* CuAuAg4 in C2/m: DFT-r2SCAN ΔE_f 0.0 eV/atom